Computed values

single Si vacancy in the near-interface region of HfO₂ on (001)-oriented Si, 4.6 Å into the Si from interface 2, the lower (001) face of Si against HfO2, at a site bonded to 4 Si; HSE06 (remark: one site in one model; this method missed its lab check); isotropic Si-29 hyperfine coupling of the atom with the most spin (charge state +1): -261.6 MHz
an O vacancy with added F near the interface of SiO2 on Si(001) (model 2), 0.8 Å into the Si from interface 1; HSE06 (remark: one site in one model; the passivant doesn't stay bonded at the defect; this method missed its lab check); isotropic Si-29 hyperfine coupling of the atom with the most spin (charge state 0): -223.7 MHz